Q: What does r2SCAN+rVV10 give for a neutral Mo monovacancy (site 4 of 4) in ordered MoS₀.₂₅Te₁.₇₅ in P1 (24-atom host supercell, chemical potentials taken from the elemental phases)?
A: The formation energy is 3.2 eV.

Task: estimate the r2SCAN+D3(BJ) result for In-site Bi in In₂N₃Ti₅ in R3̄m (substituted fraction x = 1/8).
Answer: electronic density of states near the Fermi level (within about 0.4 eV) 0.521 states/eV per atom

Task: estimate the r2SCAN+D3(BJ) result for In-site Ga in InMg₂Rh₄Ti in P4/mmm (substituted fraction x = 1/4).
Answer: energy of substitution -0.5 eV

Q: What does TASK give for Be₂MgN₂ in P3̄m1?
A: The computed widest band gap in the vicinity of the Fermi level is 5.520 eV and the computed gap between the highest occupied and lowest unoccupied levels is 5.520 eV.

Q: What does r²SCAN give for Fe-site Ni in FePt₂Ti in P4/mmm (substituted fraction x = 1/8) (remark: doubtful)?
A: The energy of substitution is 0.0 eV.

Q: What does HSE06 give for Sn substituting for Zr (15-fold site) in Zr3IrN in Cmcm (1 in 18)?
A: The energy of substitution is 1.9 eV.

Task: estimate the GGA-PBEsol result for a neutral As monovacancy in As₁₂LaOs₄ in Im3̄ (calculated in a cell of 34 atoms).
Answer: electronic density of states near the Fermi level (within about 0.4 eV) 0.220 states/eV per atom

Q: What does vdW-DF-cx give for a neutral Ba monovacancy (site 2 of 2) in Ba₃O₉PbTi₂ in P3̄m1 (30-atom host supercell, chemical potentials taken from the elemental phases) (remark: doubtful: it includes the strain energy of another functional's geometry)?
A: The formation energy is 9.8 eV.

Task: estimate the GGA-PBEsol result for the (100) surface of MnRh2Sb in I4/mmm (6.1 Å film).
Answer: magnetic moment 1.0 μB per atom

Task: estimate the LDA result for Cd₂SSeTe₂Zn₂ in P4̄ (remark: doubtful: it includes the strain energy of another functional's geometry).
Answer: formation enthalpy -0.5 eV atom⁻¹

Task: estimate the HSE03 result for a two-dimensional structure of AgCrP₂S₆ (silver chromium thiophosphate) in P2/c (N = 2 layers) (remark: not the ground state; doubtful).
Answer: harmonic average of the effective mass of holes over crystal directions 5.468 m0

Q: What does PBEsol+DMFT give for Al₃Fe₄Si in P4/mmm?
A: The maximum PM-phase persistent d-shell moment is 0.529 μ_B, the largest instantaneous d-shell magnetic moment is 1.695 μ_B and the quasiparticle mass renormalisation is 1.569.

Q: What does GGA-PBEsol give for Ag-site Cd in AgCaGaMg in F4̄3m (substituted fraction x = 1/8)?
A: The energy of substitution is -0.1 eV.

Task: estimate the LDA result for the (010) face of CdHgMgTe₃ in Cm (film 9.2 angstroms in thickness) (remark: doubtful: it includes the strain energy of another functional's geometry).
Answer: specific surface energy 0.4 J m⁻²

Q: What does GGA-PBEsol give for P substituting for Te in CuCo2Te4 in I41/amd (1 in 16)?
A: The electronic density of states near the Fermi level (within about 0.4 eV) is 0.428 states/eV per atom.

Task: estimate the r2SCAN+rVV10 result for the (100) face of Fe₇Ir in I4/mmm (film 8.0 angstroms in thickness).
Answer: magnetic moment 2.6 μB per atom